Calculated properties

- LaAu2In2 (I4/mmm): r²SCAN states at Fermi level with spin-orbit coupling 0.49 per eV per atom
- Sc2Co3Ge5 (Cmc21): r²SCAN electrons per atom (filled shells, Sc 3d) 2.0, band centre from the Fermi level (filled shells, Sc 3d) -2.30 eV, electrons per atom (filled shells, Co 3d) 8.0, band centre from the Fermi level (filled shells, Co 3d) -1.62 eV, electrons per atom (filled shells, Ge 4s) 1.4, band centre from the Fermi level (filled shells, Ge 4s) -8.91 eV
- beta-CuAlCl4: r2SCAN+rVV10 shifted to the HSE06 gap refractive index at 589 nm (along a) 1.76, refractive index at 589 nm (along b) 1.75, refractive index at 589 nm (along c) 1.77
- Ni3PdGe4 (Pm): r²SCAN resistivity times mean free path along worst axis 18.8 ×10⁻¹⁶ Ω m²
- CoNbTe2 (Cmce): r2SCAN+rVV10 plasma frequency 1.65 eV, rms Fermi velocity 2.04 ×10⁵ m/s, resistivity times mean free path 41.8 ×10⁻¹⁶ Ω m², lowest plasma frequency 0.72 eV, highest plasma frequency 2.12 eV, resistivity times mean free path along best axis 28.7 ×10⁻¹⁶ Ω m²
- Ca3UP4 (P2/c): r²SCAN volume 23.9 Å³/atom
- Sr2La4P3O2 (I4/mmm): r2SCAN+rVV10 interband ε2 (3 eV) 8.2, interband ε2 (5 eV) 5.5
- Hf2ZrO (Pnna): r²SCAN colour CIELAB (L*) 76, colour CIELAB (a*) 0.00, colour CIELAB (b*) 1, colour CIELAB (C*) 1
- Ta2Co2GaSb (I-42d): HSE theoretical band gap 1.43 eV
- Rb2Ce2PaSe6 (C2/m): r2SCAN+rVV10 field gradient Vzz (Rb) -3.68 ×10²¹ V/m², field gradient's asymmetry (Rb) 0.13, quadrupole coupling size (Rb) 11.9 MHz, highest NQR line (Rb) 5.95 MHz
- Ba2Pt4InGe3 (P-4m2): r²SCAN wavelength (dip in reflectance) 670 nm, reflectance (dip in reflectance) 56 %
- Sc4PtSnO (Cmcm): r²SCAN states at the Fermi level 0.48 per eV per atom
- LaHIBr (R3m): r2SCAN+rVV10 distance to the next valence band 0.06 eV
- Rh5Ga4Sn (P4/mmm): r²SCAN electrons per atom (filled shells, Rh 4d) 8.4, band centre from the Fermi level (filled shells, Rh 4d) -3.09 eV, electrons per atom (filled shells, Ga 4s) 1.0, band centre from the Fermi level (filled shells, Ga 4s) -8.17 eV, electrons per atom (filled shells, Ga 4p) 2.0, band centre from the Fermi level (filled shells, Ga 4p) -4.84 eV
- CsAgAl2Cl8 (P-3): r2SCAN+rVV10 formation energy -1.81 eV/atom
- Mn2RuN (R3m): r²SCAN magnetic moment 0.00 μB/atom
- Pb3(B3O7)(NO3) (Pnma): r²SCAN electron mass (along b) 2.0 m_e, electron mass (along c) 9.6 m_e, electron mass (along a) 42 m_e
- TiNi14Ga (P4/mmm): r²SCAN electrons per atom (filled shells, Ti 3d) 3.0, band centre from the Fermi level (filled shells, Ti 3d) -2.80 eV, electrons per atom (filled shells, Ni 3d) 8.8, band centre from the Fermi level (filled shells, Ni 3d) -2.25 eV, electrons per atom (filled shells, Ga 4s) 1.3, band centre from the Fermi level (filled shells, Ga 4s) -7.96 eV
- Sm3Ru (Pnma): r²SCAN shear modulus 20.6 GPa, Young's modulus 54.8 GPa, Poisson ratio 0.33, density 8.15 g/cm³, hydrostatic bulk modulus 53.7 GPa, universal anisotropy index 0.47
- ZnCN3H6I3 (P1): r2SCAN+rVV10 elastic constant (C11) 26.5 GPa, elastic constant (C12) 7.9 GPa, elastic constant (C13) 8.1 GPa, elastic constant (C22) 19.5 GPa, elastic constant (C23) 13.3 GPa, elastic constant (C33) 17.8 GPa
- ordered PdIn0.5Ga0.5 (P2_1): r²SCAN interband ε2 (0.5 eV) 55, interband ε2 (0.75 eV) 36, interband ε2 (1 eV) 22, interband ε2 (1.25 eV) 22, interband ε2 (1.5 eV) 24, interband ε2 (2 eV) 27
- Sr6IrN (C2/m): r2SCAN+rVV10 bulk modulus 21 GPa
- YBi3Ti3O12 (Pc): r²SCAN electron mass (along c) 0.85 m_e, electron mass (along b) 0.90 m_e
- Rb2CrF6 (Fm-3m): r2SCAN+U shear modulus 6.9 GPa, Young's modulus 18.5 GPa, Poisson ratio 0.35, density 3.66 g/cm³, hydrostatic bulk modulus 20.7 GPa, universal anisotropy index 0.87